At the PBEsol level, a (11-20)-oriented slab of nickel monoarsenide (NiAs) (thickness t ≈ 7 Å) shows an average DOS within approximately ±0.2 eV of the Fermi level of 0.630 states/eV per atom.

At the rSCAN level, NbRuO4 (P2_1/c) shows an average DOS within approximately ±0.4 eV of the Fermi level of 0.427 states/eV per atom, a spin polarisation of the electronic states near the Fermi level of -79.73 % and a maximum spin magnetic moment on a single atom of 0.855 Bohr magnetons.

At the PET-OMat-S (machine-learned potential) level, a cobalt atom occupying a copper lattice site in sulvanite-type copper tantalum sulfide (1-in-12 replacement) shows an energy of substitution of 0.53 eV.

At the PBE+D3(BJ) level, Hf2ZrS3Se3 (P3m1) shows a Voigt–Reuss–Hill shear modulus of 27.35 GPa, a Young's modulus E in the Hill approximation of 66.28 GPa, a stiffness matrix element C11 of 130.4 GPa and a stiffness matrix element C12 of 25.56 GPa.

According to LDA, Hf3TiO8 (Immm) has a formation enthalpy of -3.70 eV/atom.

According to PBEsol, a neutral Te vacancy (site 6 of 6) in MgMnTe2 (P3m1) (36-atom cell) has a total spin magnetic moment of the cell of 45 Bohr magnetons and a maximum spin magnetic moment on a single atom of 4.369 Bohr magnetons.

According to r²SCAN+rVV10, a tellurium atom occupying a selenium lattice site (site 3 of 5) in Cd6SSe5 (P3m1) (1-in-15 replacement) (remark: doubtful: it includes the strain energy of another functional's geometry) has an energy of substitution of 0.53 eV.

According to PBE+D3(BJ), a neutral molybdenum monovacancy in TaMoSe4 (P-6m2) (calculated in a cell of 24 atoms) has an average DOS within approximately ±0.4 eV of the Fermi level of 0.681 states/eV per atom.